Calculated properties

Cr₁₃CoP₆ [P3m1, No. 156] by GGA-PBE → volume 11.6 Å³ per atom